PbLu2S4 (Pnma); r2SCAN+rVV10; net magnetization 0.0 Bohr magnetons per atom